First-principles data

| formula | case | theory | remark | mean cation Bader charge in cation plane 7 [e] | mean cation Bader charge in cation plane 8 [e] | mean cation Bader charge in cation plane 9 [e] | mean cation Bader charge in cation plane 10 [e] | mean cation Bader charge in cation plane 11 [e] |
|---|---|---|---|---|---|---|---|---|
| shorted MIM structure of (001)-oriented P4mm BaTiO3 with (110)-oriented, oxygen-terminated RuO2 plates | 11 cation planes thick, ending in TiO2, rutile RuO2 strained to fit the film, abrupt single-domain model, polarity named as it started, planes counted from the interface that the polarization points away from | r²SCAN+rVV10 | not checked against measurements; the film didn't stay uniform, so its phase and any polarization are only the starting ones | 2.28 | 1.56 | 2.28 | 1.57 | 2.22 |